DFT-HSE06 gives YBeAlO<sub>4</sub> in Pnma, no. 62 a calculated E<sub>g</sub>^dir of 6.59 eV and a calculated band gap with SOC of 6.59 eV.
DFT-r2SCAN predicts that V8Fe23CuB32 (vanadium iron copper boride) in #25 (spin-unpolarized) has a formation energy from the elements of -0.27 eV/atom.
DFT-r2SCAN predicts that Fe<sub>7</sub>GaAl<sub>4</sub> in P-3m1, no. 164 has a magnetization M of 1.39 Bohr magnetons per atom.
DFT-r2SCAN gives Na2Si2O5 in I-4 a Wulff-shape surface energy Σγ_hkl A<sub>hkl</sub>/ΣA_hkl of 0.61 J m⁻², a percentage area of the main crystallographic form in the equilibrium habit of 75 %, a flatness of the crystal's equilibrium form of 1, an elongation of the equilibrium crystal shape of 2.15, an equilibrium crystal shape (ECS) sphericity Ψ of 0.81 and a formation energy at a particle size of 5 nm of -2.578 eV/atom.
a learned potential, on slabs that it relaxed and DFT didn't predicts that Zn3Al2Sn3As8 in I-43m has a ⟨γ⟩_Wulff (MLIP-relaxed slabs, not DFT-relaxed) of 0.87 J m⁻², a Wulff area fraction of the main facet family from slabs relaxed with a machine-learning potential but not with DFT of 83 %, a Wulff shape flatness (MLIP-relaxed slabs, no DFT relaxation) of 1, a Wulff shape elongation (MLIP-relaxed slabs, no DFT relaxation) of 1 and a Wulff shape sphericity (MLIP-relaxed slabs, no DFT relaxation) of 0.96.
DFT-r2SCAN gives Ni<sub>6</sub>Cu<sub>3</sub>Ga<sub>2</sub>Si in I4/mmm, no. 139 a magnetization M of 0.00 Bohr magnetons per atom.
r2SCANh predicts that Cu<sub>8</sub>Cd<sub>15</sub>In<sub>8</sub>BPS<sub>31</sub> in P1, no. 1 has a magnetization M of 0.00 Bohr magnetons per atom.
r2SCAN+rVV10 predicts that MgHgIn<sub>4</sub>Se<sub>8</sub> in Pm, no. 6 has a rigidity modulus of 16 GPa and a tensile modulus of 42 GPa.
DFT-r2SCAN predicts that K<sub>2</sub>ThTi<sub>2</sub>O<sub>7</sub> in Cmc2<sub>1</sub>, no. 36 has a magnetization M of 0.00 Bohr magnetons per atom.
r2SCAN+U gives MgMnO<sub>2</sub> in R-3m, no. 166 a magnetization M of 0.00 Bohr magnetons per atom.
the Wannier-Mott model (on r2SCAN's masses and permittivity) gives Ba2Sr4Hf3O10S2 in Cmce (remark: by the Wannier-Mott model) a calculated exciton binding energy included in the optical gap of 0.24 eV.
r2SCAN+rVV10 gives high-temperature hexagonal BaAl<sub>2</sub>O<sub>4</sub> a magnetization M of 0.00 Bohr magnetons per atom.
r2SCAN+rVV10 gives La<sub>4</sub>CoNi<sub>3</sub>Al<sub>4</sub> in Pmc2<sub>1</sub>, no. 26 a mass density of 6.36 g/cm3, a cohesive energy of the solid of 4.74 eV/atom and a Fermi-level density of states of 0.338 per eV per atom.
DFT-r2SCAN gives the (001) face of KIn<sub>6</sub>SbAs<sub>4</sub>Te<sub>2</sub> in P-4m2, no. 115 (remark: may be polar) a surface energy of 0.60 J m⁻².
HSEsol predicts that ScNb3O6 in P6322 has a calculated VBM–CBM gap of 1.93 eV.
DFT-HSE06 gives YBiMgSiO6 in Pc a calculated E<sub>g</sub>^dir of 4.52 eV and a calculated band gap with SOC of 3.40 eV.
DFT-PBEsol gives BaTm<sub>63</sub> in Fm-3m, no. 225 a volume of 28.5 Å^3/atom.
DFT-r2SCAN predicts that the (102) face of LaTiN<sub>2</sub> in Pmmn, no. 59 has a WF of 3.34 eV.
r2SCAN+rVV10 predicts that Ca3C16I2 in R-3m has a B<sub>0</sub> of 78 GPa.
DFT-r2SCAN predicts that KYHf<sub>2</sub>Te<sub>2</sub>O<sub>12</sub> in P-3, no. 147 has a volume of 14.7 Å^3/atom.
r2SCAN+rVV10 gives Ni<sub>6</sub>GaTe<sub>8</sub>Br<sub>3</sub> in P-3m1, no. 164 a volume of 25.5 Å^3/atom.
DFT-r2SCAN predicts that LaSc(BO<sub>3</sub>)<sub>2</sub> in P-1, no. 2 has a rigidity modulus of 55 GPa and a tensile modulus of 146 GPa.
DFT-HSE06 predicts that Ga<sub>2</sub>GeO<sub>5</sub> in Pnnm, no. 58 has a magnetization M of 0.00 Bohr magnetons per atom.
r2SCAN+rVV10, against HSE06's band edges gives a substitutional B impurity at the C site in GeSi<sub>13</sub>C<sub>14</sub> in P3, no. 143 an acceptor transition level relative to the valence band maximum of 0.65 eV and a deepest defect level measured from the nearest band edge of 0.65 eV.
DFT-r2SCAN gives SrCaZn2O4 in P21/m a rigidity modulus of 56 GPa and a tensile modulus of 141 GPa.
DFT-r2SCAN gives Sc<sub>2</sub>GaTe in Cmcm, no. 63 a magnetization M of 0.00 Bohr magnetons per atom.
DFT-r2SCAN gives MgHf3N4 in P63/mmc a mass density of 11.22 g/cm3, an energy above the lowest-energy combination of other phases of 19 meV/atom, a cohesive energy of the solid of 6.80 eV/atom and a Fermi-level density of states of 0.09 per eV per atom.
HSEsol predicts that Na<sub>2</sub>HgSiO<sub>4</sub> in Pc, no. 7 has a calculated E<sub>g</sub>^dir of 3.24 eV, a calculated band gap with SOC of 3.13 eV, a mass density of 5.12 g/cm3 and an energy above the lowest-energy combination of other phases of 28 meV/atom.
r2SCAN+rVV10 gives the (100) face of Zr<sub>2</sub>As in I4/mmm, no. 139 a WF of 3.55 eV.
DFT-r2SCAN predicts that Hf<sub>3</sub>Ge in P4<sub>2</sub>/n, no. 86 has a B<sub>0</sub> of 130 GPa.
r2SCAN+rVV10 predicts that LiAlTe<sub>2</sub> in P-4m2, no. 115 has a mass density of 4.10 g/cm3, an energy above the lowest-energy combination of other phases of 21 meV/atom and a cohesive energy of the solid of 3.40 eV/atom.
r2SCAN+rVV10 predicts that the (101) face of MgCdHfS<sub>4</sub> in Imma, no. 74 has an ionization potential of 5.44 eV.